Calculated properties

With HSE06 on r2SCAN geometries, we obtain for an In atom (bonded to 6 O; 4.00 Å from the defect) at interstitial H (charge -1; as H on metal; nearest metals In at 1.7 Å, Ga at 1.9 Å, Ga at 2.9 Å, In at 3.4 Å and In at 3.5 Å) in amorphous-phase InGaZnO₄ (remark: such values missed their lab check, which had only other elements; a learned potential made the glass; usually not the lowest form at this charge) a ¹¹⁵In quadrupolar coupling constant C_Q of -179 MHz.